Calculated properties

We ran HSE on half-Heusler LiInSn [F-43m] (remark: without spin-orbit coupling) and found that its calculated bandgap energy is 0.12 eV.